Within rev-vdW-DF2, As2SO2 (C2) is found to have a m_e* of 0.73 m_0. Within HSE06, trigonal RbAlSe2O8 (P-3m1, no. 164) is found to have a m_e* of 0.48 m_0. C4H5N3O5 (P-1) (at 1 GPa) was studied in r²SCAN+D3(BJ) (remark: doubtful), where its m_e* equals 4.77 m_0. Within LAK, trigonal Hf4SnS3Se7 (P3m1, no. 156) is found to have a m_e* of 0.53 m_0. Cs2PbF2I4 (I4/mmm) was studied in mBJ, where its m_e* equals 0.84 m_0. triclinic CH3N3O2Se (P-1, no. 2) ((010) plane strained biaxially by +1.6%) was studied in HISS (remark: doubtful), where its m_e* equals 3.90 m_0. Within PBEsol, rhombohedral ordered ZnGa1.5Al0.5O4 (R-3m, no. 166) (applied [1-100]–[0001] shear of +1.8%) is found to have a m_e* of 0.26 m_0. monoclinic CdPO2F (P21/m, no. 11) was studied in rev-vdW-DF2, where its m_e* equals 1.52 m_0.